Computed values

Task: estimate the r2SCAN result for a Nb–S defect pair (NbHf–SO) in baddeleyite-type hafnium(IV) oxide (most stable configuration of each charge state) (remark: the supercell may bias an open shell's anisotropy; not checked against measurements).
Answer: lowest eigenvalue of the elastic dipole tensor in charge state 0 (positive for lattice expansion) -3.3 eV, second-largest principal component of the elastic dipole tensor for charge state 0 (positive if the defect expands the lattice) 5.0 eV and elastic dipole tensor, max. principal value (q = 0, > 0 for expansion) 19.4 eV